[r2SCAN] α-quartz O2Si [P3221]: E − E(P6222) = -8.23 meV atom⁻¹